DFT results

| Formula | Space group | Case | Functional | Maximum first-shell Ir–neighbour separation r_max [Å] | Volume strain ε_V [%] |
|---|---|---|---|---|---|
| orthorhombic Nb2Ru3IrCo2 | Pmm2, #25 | under 15 GPa | r²SCAN | 2.723 | -4.630 |